Calculated properties

HfO2 (amorphous, 6.7 surface F per nm²), reaction [C2H6N]* + MoO2Cl2 → Cl* + [C2H6N]MoO2Cl at a full inhibitor layer of (dimethylamino)trimethylsilane (bound by SiMe3(NMe2) + F* → C2H6N* + SiC3H9F; 2.5 per nm²), 1.19 nm² surface unit cell, gas-phase pressure of 10 Pa | transition-state theory on rev-vdW-DF2//r²SCAN+rVV10 (remark: not checked against measurements; from a constrained structure, not a true saddle; one patch of a glass that a learned potential made; the slab has a lower form; with estimated vibrations) | Arrhenius activation energy of the reaction from the adsorbed state at 400 °C 1.17 eV | log10 of the forward rate constant from the adsorbed state (s⁻¹) at 400 °C 4.5 | log10 of the rate constant of the reverse reaction in s⁻¹ at 400 °C 12.1 | decadic logarithm of the reaction probability per incident molecule at 400 °C -6.7
amorphous SiO2 with 4.1 OH per nm², MoO2Cl2 adsorbed on a full inhibitor layer of (dimethylamino)dimethyl(octyl)silane (bound by SiMe2(nOct)(NMe2) + H* → SiC10H23* + C2H7N; 2.8 per nm²), 1.45 nm² cell | transition-state theory on HSE06-D3(BJ)//r²SCAN+rVV10 (remark: not checked against measurements; one patch of a glass that a learned potential made; the slab has a lower form; with estimated vibrations) | molecular desorption activation energy from the local Arrhenius slope at 400 °C 0.66 eV | common logarithm of k_des in s⁻¹ for the molecularly adsorbed species leaving intact at 250 °C 10.1 | common logarithm of k_des in s⁻¹ for the molecularly adsorbed species leaving intact at 400 °C 11.5 | common logarithm of k_des in s⁻¹ for the molecularly adsorbed species leaving intact at 550 °C 12.4
bare W(110), reaction [C5H7O2]* + Mo(C6H6)2 → [C5H7O2]Mo(C6H6)* + C6H6 at a full inhibitor layer of acetylacetone (enol) (bound by Hacac → C5H7O2* + ½ H2; 2.7 per nm²), 1.48 nm² cell, gas at 10 Pa | transition-state theory on optB88-vdW//r²SCAN+rVV10 (remark: not checked against measurements; a spectator ligand has slipped on or left its metal; a structure isn't fully relaxed; from a constrained structure, not a true saddle; with estimated vibrations) | log10 of the net turnover frequency in s⁻¹ at 150 °C, neglecting competing reactions -14.4 | log10 of the net turnover frequency in s⁻¹ at 250 °C, neglecting competing reactions -11.8 | log10 of the net turnover frequency in s⁻¹ at 350 °C, neglecting competing reactions -9.9
bare ruthenium(0001), bis(ethylcyclopentadienyl)ruthenium adsorbed on a full inhibitor layer of phenol (bound by phenol → C6H5O* + ½ H2; 2.5 per nm²), 1.57 nm² surface unit cell, gas-phase pressure of 10 Pa | transition-state theory on rev-vdW-DF2//r²SCAN+rVV10 (remark: not checked against measurements; with estimated vibrations) | log10(θ) at adsorption-desorption equilibrium for the intact molecule, 250 °C, reactions ignored -7.2
hydroxylated (-111) surface of monoclinic ZrO2, with 4.5 bridging OH groups per nm², reaction MoO2(acac)2 → MoO2(acac)* + acac* (MoO2(acac)2 = bis(acetylacetonato)dioxomolybdenum), lateral cell area: 1.33 nm² | rev-vdW-DF2//r²SCAN+rVV10 (remark: r2SCAN+rVV10 missed its lab check on barriers; a lower path may exist; the saddle may be that of another motion) | transition-state level, with the zero of energy at the separated reactants -0.86 eV
clean TiN(100), hydridodimethylaluminium adsorbed on a full inhibitor layer of aniline (bound by aniline → C6H6N* + ½ H2; 4.5 per nm²), less one molecule per cell,, lateral cell area: 1.78 nm² | optB88-vdW//r²SCAN+rVV10 (remark: not checked against measurements) | adsorption energy for molecular (undissociated) adsorption, negative if favorable -1.83 eV
OH-terminated wz-CoO(0001), 5.7 bridge-bonded OH per nm², a model for cobalt's native oxide, reaction C4H12NSi* + H2 → C4H13NSi + H* at a full inhibitor layer of bis(dimethylamino)dimethylsilane (bound by SiMe2(NMe2)2 + H* → SiC4H12N* + C2H7N; 2.8 per nm²), lateral cell area: 1.40 nm² | HSE06-D3(BJ)//r²SCAN+rVV10 (remark: r2SCAN+rVV10 missed its lab check on layers' densities and losses) | ΔE, separated reactants → adsorbed products 1.04 eV | E(separated products) − E(separated reactants) 1.93 eV | ΔE_des (gaseous product) 0.89 eV
bare copper(111), reaction Hf(OiPr)4 → C12H27HfO4* + H* (by C-H scission; Hf(OiPr)4 = tetraisopropoxohafnium) at a full inhibitor layer of acetic acid (bound by AcOH → C2H3O2* + ½ H2; 6.7 per nm²), less one molecule per cell,, lateral cell area: 1.48 nm² | r²SCAN+rVV10 (remark: the inhibitors move aside, over an unknown barrier) | reacting C-H distance at the transition state 1.61 Å | reacting H-Cu distance at the transition state 2.30 Å | reacting C-Cu distance at the transition state 3.13 Å
amorphous Si3N4 surface with 4.3 F atoms and 4.3 NH groups per nm², methoxo(methyl)bis(methylcyclopentadienyl)hafnium adsorbed, 1.16 nm² surface unit cell, gas-phase pressure of 10 Pa | transition-state theory on r²SCAN+rVV10 (remark: not checked against measurements; one patch of a glass that a learned potential made; the slab has a lower form) | log10(θ) at adsorption-desorption equilibrium for the intact molecule, 250 °C, reactions ignored -6.1